crystal	space group	functional	calculated band gap [eV]
EuYGe₂O₇	C2	DFT-HSE06	3.5
RhBr₂Cl	Fddd	DFT-HSE06	2.9